DFT results

polar orthorhombic HfO$_2$ (space group 29) with cation-site Mg at 6.25% and compensating O vacancies on 3.12% of the O sublattice, one Hf$_{30}$Mg$_2$O$_{62}$ quasi-random supercell as a single-domain (111) film, equibiaxial strain of -2%, Voigt axes set with 1 on the long axis and 3 on the polarization vector counted from the fluorite structure by DFT-r2SCAN (remark: not checked against measurements) -> elastic stiffness coefficient c44 (Voigt notation) 84 GPa, elastic stiffness coefficient c55 (Voigt notation) 85 GPa, elastic stiffness coefficient c66 (Voigt notation) 111 GPa
Y- and P-codoped o-HfO$_2$ (Pca2₁), Y at 3.12% and P at 3.12% of the cation sublattice, mechanically free, single Hf$_{30}$YPO$_{64}$ SQS, monodomain, long axis as 1, polarization as 3, sign of P taken from the fluorite reference by DFT-HSE06 (remark: not checked against measurements) -> elastic stiffness coefficient c44 (Voigt notation) 91 GPa, elastic stiffness coefficient c55 (Voigt notation) 74 GPa, elastic stiffness coefficient c66 (Voigt notation) 117 GPa
Y- and P-codoped o-Hf$_{0.5}$Zr$_{0.5}$O$_2$ (Pca2₁), Y at 3.12% and P at 3.12% of the cation sublattice, mechanically free, single Hf$_{15}$Zr$_{15}$YPO$_{64}$ SQS, monodomain, long axis as 1, polarization as 3, sign of P taken from the fluorite reference by DFT-HSE06 (remark: not checked against measurements) -> elastic stiffness coefficient c44 (Voigt notation) 87 GPa, elastic stiffness coefficient c55 (Voigt notation) 71 GPa, elastic stiffness coefficient c66 (Voigt notation) 111 GPa
polar orthorhombic (Pca21) HfO2 with Ba on 6.25% of the cation sites and Ta on 12.5% of the cation sites, stress-free, one quasi-random Hf26Ta4Ba2O64 cell, single domain, axis 1 the long one and 3 along the polarization as counted from fluorite by r2SCAN+rVV10 (remark: not checked against measurements) -> elastic stiffness coefficient c44 (Voigt notation) 91 GPa, elastic stiffness coefficient c55 (Voigt notation) 84 GPa, elastic stiffness coefficient c66 (Voigt notation) 114 GPa